Crystal & Space group & System & Method & Remark & Result \\
\hline
amorphous Ga₂O₃ containing an H_i defect & - & q = -1, H–Ga = 1.57 and 2.17 Å, nearest O at 2.40 Å from H & r2SCAN & a learned potential made the glass; this method's wavenumbers just missed their lab check & maximum harmonic vibrational wavenumber of H 1917 cm^-1; Bader charge of H -0.47 e \\
gas-phase reaction Si(NMe2)3(NEtMe) → SiH(NMe2)3 + MeN=CHMe & - & - & transition-state theory on CCSD(T)//PBE0-D3(BJ) & not checked against measurements & log10 k_uni (s⁻¹) in the high-pressure limit at 200 °C -22.1; log10 k_uni (s⁻¹) in the high-pressure limit at 300 °C -16.0; log10 k_uni (s⁻¹) in the high-pressure limit at 400 °C -11.7 \\
gas-phase ion-pair formation e⁻ + AsH2(tBu) → AsH(tBu)⁺ (rearranged) + H⁻ + e⁻ & - & - & PBE0-D3(BJ)//ωB97X-D3(BJ) & not checked against measurements & E_th (thermochemical, 0 K) 10.05 eV \\
amorphous TiO₂ with 4.1 OH/nm² & - & reaction O-H* + Hf(MeCp)2Me2 → O-Hf(MeCp)Me2* + MeCpH (Hf(MeCp)2Me2 = dimethylbis(methylcyclopentadienyl)hafnium), slab cell with a surface area of 1.46 nm² & r2SCAN+rVV10 & not checked against measurements; one patch of a glass that a learned potential made & ΔE, separated reactants → separated products -0.63 eV \\
dissociative ionization of gaseous BH₂(OH) to BH₂⁺ + OH + 2e⁻ by electron impact & - & - & B2GP-PLYP-D3(BJ)//ωB97X-D3(BJ) & not checked against measurements & E_th (thermochemical, 0 K) 14.62 eV \\
H-terminated Ge(110) & - & reaction GeCl2(g) + H* → GeHCl2* (insertion in a surface bond) at a surface Ge atom, lateral cell area of 1.36 nm² & r2SCAN+rVV10 & not checked against measurements & activation barrier relative to the adsorbed state 1.17 eV; transition-state energy relative to the separated reactants 0.55 eV; reverse barrier 1.68 eV \\
Si(001)-2x1:H & - & reaction Si2H6(g) + H* → Si2H5* + H2(g) (exchange with a surface group; the molecule's Si atom gives one of its own H atoms to the leaving group, and takes the surface's) at a surface Ge atom next to Si, lateral cell area of 2.36 nm² & ωB97M-V//r2SCAN+rVV10 with a CCSD(T) cluster correction & not checked against measurements & activation barrier relative to the adsorbed state 2.42 eV; transition-state energy relative to the separated reactants 1.93 eV; activation energy of the reverse reaction starting from the adsorbed products 2.49 eV; E_a,overall incl. desorption (largest energy increase from any state to a later one) 2.42 eV \\
amorphous SiO₂ with an OH coverage of 4.1 nm⁻² & - & etch step (*O)3Si(OH) + HBr(g) → (*O)3SiBr + H2O(g) (HBr replacing OH), starting geometry around one Si atom: Si-O bonds of 1.59, 1.61, 1.64 and 1.65 Å, in a cell of 1.45 nm² & ωB97M-V//r2SCAN+rVV10 with a CCSD(T) cluster correction & r2SCAN+rVV10 missed its lab check on barriers; a lower path may exist; one patch of a glass that a learned potential made; one site of one small amorphous model; the surface is metastable, as it has a lower form & activation barrier relative to the adsorbed state 1.35 eV; transition-state energy relative to the separated reactants 1.01 eV; E_a,rev (from the adsorbed products) 0.63 eV; E_a,overall (largest rise from any state to a later one, incl. desorption) 1.35 eV \\
aqueous cleavage of the Si-O bond of SiF3-OSi(CH3)3 (a cluster model of a silylated oxide or low-k film) by F⁻ & - & 3 added explicit waters, c(etchant) = 1 mol/L, along the associative path & PBE0-D3(BJ)/SMD//B3LYP-D4 & this method missed its lab check; the change with temperature is unreliable & log10 k (Eyring, per bond, k in s⁻¹, 80 °C, 1 M etchant) 5.1 \\
amorphous HfO₂ with 6.7 OH/nm² & - & tetrakis(dimethylamido)hafnium adsorbed on a full inhibitor layer of iodoethane (bound by EtI → C2H5* + I*; 1.7 per nm²), less one molecule per cell,, in-plane cell area 1.19 nm², pressure of the gas 10 Pa & transition-state theory on HSE06-D3(BJ)//r2SCAN+rVV10 & not checked against measurements; one patch of a glass that a learned potential made; with estimated vibrations & log10 of the equilibrium fractional coverage by the intact molecule at 250 °C, ignoring reactions -2.7 \\
InGaZnO₄ & #10 & Li_Zn–F_O pair, Ga and Zn ordered in rows, charge +1, spin 1/2, on the O site with 3 In and 1 Zn at a mean 2.12 Å, about Cs symmetry, nucleus: Ga with 5 O at 1.85 to 2.09 Å, 1.97 Å from the atom with the most spin, mean of 2 alike & PBEsol on HSE06 geometries & - & ⁶⁹Ga quadrupole coupling constant 14.8 MHz; site spin magnetisation (Voronoi-cell integration) -0.006 electrons \\
aqueous conversion of [Co(C4H5O6)(H2O)4]⁺ (octahedral, quartet, ligand bound by 1 alcohol OH and 1 carboxyl O, protonated at alcohol O, carboxyl O and coordinated alcohol O) to [Co(C4H5O6)(H2O)3]⁺ (octahedral, quartet, ligand bound by 2 alcohol OH and 1 carboxyl O, protonated at carboxyl O and coordinated alcohol O ×2) & - & balanced by liquid water; ligand, in any protonation state: L-tartrate & ωB97M-V/SMD//B3LYP-D4 with no outer waters & not checked against measurements & ΔG°(25 °C) 7.0 kJ mol⁻¹ \\